Calculated properties

Compound	Symmetry	Functional	Result
SrMgNi₂In₄ intermetallic	Amm2, no. 38	DFT-r2SCAN	electric field gradient V_zz at Sr 4.01 ×10²¹ V/m²; EFG asymmetry parameter η at the Sr site 0.06; magnitude of the Sr quadrupole coupling constant 29.6 MHz; highest NQR transition frequency for Sr 4.93 MHz; electric field gradient V_zz at Mg -1.27 ×10²¹ V/m²; EFG asymmetry parameter η at the Mg site 0.68
B20 AlPt	-	DFT-r2SCAN	electric field gradient V_zz at Al -1.11 ×10²¹ V/m²; EFG asymmetry parameter η at the Al site 0.00; magnitude of the Al quadrupole coupling constant 3.93 MHz; highest NQR transition frequency for Al 1.18 MHz
palladium germanide (Pd₂Ge)	I4/mmm, no. 139	DFT-r2SCAN	electric field gradient V_zz at Pd 2.42 ×10²¹ V/m²; EFG asymmetry parameter η at the Pd site 0.00; magnitude of the Pd quadrupole coupling constant 38.5 MHz; highest NQR transition frequency for Pd 11.6 MHz; electric field gradient V_zz at Ge -4.05 ×10²¹ V/m²; EFG asymmetry parameter η at the Ge site 0.00
strontium gold aluminum germanide (SrAuAl₄Ge₂)	R3̄m, no. 166	DFT-r2SCAN	electric field gradient V_zz at Sr -0.55 ×10²¹ V/m²; EFG asymmetry parameter η at the Sr site 0.00; magnitude of the Sr quadrupole coupling constant 4.06 MHz; highest NQR transition frequency for Sr 0.677 MHz; electric field gradient V_zz at Ge -2.73 ×10²¹ V/m²; EFG asymmetry parameter η at the Ge site 0.00
Rb2La2CeS6	C2/m	r2SCAN+rVV10	electric field gradient V_zz at Rb -4.24 ×10²¹ V/m²; EFG asymmetry parameter η at the Rb site 0.12; magnitude of the Rb quadrupole coupling constant 13.7 MHz; highest NQR transition frequency for Rb 6.87 MHz; electric field gradient V_zz at La 8.23 ×10²¹ V/m²; EFG asymmetry parameter η at the La site 0.01
Ba₂CuGa₂ intermetallic	C2/m, no. 12	DFT-r2SCAN	electric field gradient V_zz at Cu -1.13 ×10²¹ V/m²; EFG asymmetry parameter η at the Cu site 0.37; magnitude of the Cu quadrupole coupling constant 6.02 MHz; highest NQR transition frequency for Cu 3.08 MHz
Ti₃MnCo₄ intermetallic	R3̄m, no. 166	DFT-r2SCAN	electric field gradient V_zz at Mn 0.27 ×10²¹ V/m²; EFG asymmetry parameter η at the Mn site 0.00; magnitude of the Mn quadrupole coupling constant 2.14 MHz; highest NQR transition frequency for Mn 0.641 MHz
FeSc₂GeC	P4/mmm, no. 123	DFT-r2SCAN	electric field gradient V_zz at Ge -6.29 ×10²¹ V/m²; EFG asymmetry parameter η at the Ge site 0.03; magnitude of the Ge quadrupole coupling constant 29.8 MHz; highest NQR transition frequency for Ge 4.97 MHz; electric field gradient V_zz at C -0.79 ×10²¹ V/m²; EFG asymmetry parameter η at the C site 0.17
VFeAl intermetallic	I4mm, no. 107	DFT-r2SCAN	electric field gradient V_zz at Al -0.78 ×10²¹ V/m²; EFG asymmetry parameter η at the Al site 0.00; magnitude of the Al quadrupole coupling constant 2.77 MHz; highest NQR transition frequency for Al 0.832 MHz
La6Ir3As	P21/m	DFT-r2SCAN	electric field gradient V_zz at As 3.53 ×10²¹ V/m²; EFG asymmetry parameter η at the As site 0.31; magnitude of the As quadrupole coupling constant 26.5 MHz; highest NQR transition frequency for As 13.5 MHz
RhSbBr6	C2	r2SCAN+rVV10	electric field gradient V_zz at Rh 1.02 ×10²¹ V/m²; EFG asymmetry parameter η at the Rh site 0.60; electric field gradient V_zz at Sb 3.70 ×10²¹ V/m²; EFG asymmetry parameter η at the Sb site 0.20; magnitude of the Sb quadrupole coupling constant 48.5 MHz; highest NQR transition frequency for Sb 14.4 MHz
SrRa₂TeO₆	Fm3̄m, no. 225	DFT-r2SCAN	electric field gradient V_zz at Ra 0.00 ×10²¹ V/m²; electric field gradient V_zz at Sr 0.00 ×10²¹ V/m²; electric field gradient V_zz at Te 0.00 ×10²¹ V/m²; electric field gradient V_zz at O 9.53 ×10²¹ V/m²; EFG asymmetry parameter η at the O site 0.00; magnitude of the O quadrupole coupling constant 5.90 MHz
NiRuGaAl intermetallic	Pmmm, no. 47	DFT-r2SCAN	electric field gradient V_zz at Al 1.63 ×10²¹ V/m²; EFG asymmetry parameter η at the Al site 0.24; magnitude of the Al quadrupole coupling constant 5.79 MHz; highest NQR transition frequency for Al 1.72 MHz
r-BS	R-3m	r2SCAN+rVV10	electric field gradient V_zz at B -1.93 ×10²¹ V/m²; EFG asymmetry parameter η at the B site 0.00; magnitude of the B quadrupole coupling constant 1.89 MHz; highest NQR transition frequency for B 0.947 MHz; electric field gradient V_zz at S -11.6 ×10²¹ V/m²; EFG asymmetry parameter η at the S site 0.00
Sc6C2Se3S	C2/m	DFT-r2SCAN	electric field gradient V_zz at C -0.06 ×10²¹ V/m²; EFG asymmetry parameter η at the C site 0.86; electric field gradient V_zz at S -0.70 ×10²¹ V/m²; EFG asymmetry parameter η at the S site 0.09; magnitude of the S quadrupole coupling constant 1.17 MHz; highest NQR transition frequency for S 0.588 MHz
Cs3KTe2O8	P-3m1	DFT-r2SCAN	electric field gradient V_zz at K -1.04 ×10²¹ V/m²; EFG asymmetry parameter η at the K site 0.00; magnitude of the K quadrupole coupling constant 1.52 MHz; highest NQR transition frequency for K 0.758 MHz; electric field gradient V_zz at Te -3.84 ×10²¹ V/m²; EFG asymmetry parameter η at the Te site 0.00